Computed values

Ge₂Hg₂SSe (space group Pmm2), 1 + 1 superlattice by DFT (r2SCAN) (remark: doubtful: it relaxed to a cell whose proportions differ from the given one's by over 8%) => V/N 26.4 Å3/atom
Ag₂HfPd₂Rh₂Zr (space group Pmmm), 1 + 1 superlattice by DFT (r2SCAN) => V/N 16.1 Å3/atom
HfV₃ (space group P4/nmm) by r2SCAN+D3(BJ) => V/N 15.2 Å3/atom
BaCa₂Mg (space group P4mm) by MACE-MPA-0 (machine-learned potential) => V/N 41.9 Å3/atom